[r²SCAN+rVV10] SnY5Te4 (space group I4/m, No. 87): electrons per atom (filled shells, Te 5s) = 1.6, band centre from the Fermi level (filled shells, Te 5s) = -12.86 eV, electrons per atom (filled shells, Te 5p) = 4.5, band centre from the Fermi level (filled shells, Te 5p) = -4.54 eV
[r²SCAN] SnSc2P (space group R-3m, No. 166): electrons per atom (filled shells, Sc 3d) = 1.9, band centre from the Fermi level (filled shells, Sc 3d) = -2.35 eV, electrons per atom (filled shells, Sn 5s) = 1.5, band centre from the Fermi level (filled shells, Sn 5s) = -7.28 eV, electrons per atom (filled shells, Sn 5p) = 3.0, band centre from the Fermi level (filled shells, Sn 5p) = -2.14 eV
[r²SCAN] TiTaNbRh (space group P4mm): electrons per atom (filled shells, Ti 3d) = 2.8, band centre from the Fermi level (filled shells, Ti 3d) = -1.64 eV, electrons per atom (filled shells, Ta 5d) = 3.9, band centre from the Fermi level (filled shells, Ta 5d) = -2.55 eV, electrons per atom (filled shells, Nb 4d) = 4.4, band centre from the Fermi level (filled shells, Nb 4d) = -1.83 eV
[r²SCAN+rVV10] In2TlI3 (space group P21/m, No. 11): electrons per atom (filled shells, I 5p) = 5.2, band centre from the valence band top (filled shells, I 5p) = -2.10 eV
[r²SCAN] Sc8P3NS4 (space group R-3m, No. 166): electrons per atom (filled shells, Sc 3d) = 1.8, band centre from the Fermi level (filled shells, Sc 3d) = -3.40 eV, electrons per atom (filled shells, P 3p) = 4.0, band centre from the Fermi level (filled shells, P 3p) = -3.59 eV, electrons per atom (filled shells, N 2p) = 4.3, band centre from the Fermi level (filled shells, N 2p) = -4.00 eV
[r²SCAN] Mo2Nb (space group Fmmm, No. 69): electrons per atom (filled shells, Nb 4d) = 4.2, band centre from the Fermi level (filled shells, Nb 4d) = -2.12 eV, electrons per atom (filled shells, Mo 4d) = 5.2, band centre from the Fermi level (filled shells, Mo 4d) = -2.53 eV
[r²SCAN+rVV10] Y2La2CSb2 (space group I4/mmm, No. 139): electrons per atom (filled shells, La 5d) = 2.1, electrons per atom (filled shells, La 4f) = 0.2, band centre from the Fermi level (filled shells, La 4f) = -1.93 eV, electrons per atom (filled shells, Y 4d) = 2.0, electrons per atom (filled shells, C 2p) = 3.2, band centre from the Fermi level (filled shells, C 2p) = -2.35 eV
[r²SCAN] Ac2SeF4 (space group R-3m, No. 166): electrons per atom (filled shells, Ac 6d) = 1.1, band centre from the valence band top (filled shells, Ac 6d) = -3.93 eV, electrons per atom (filled shells, Ac 5f) = 0.4, band centre from the valence band top (filled shells, Ac 5f) = -3.76 eV, electrons per atom (filled shells, Se 4p) = 4.6, band centre from the valence band top (filled shells, Se 4p) = -0.78 eV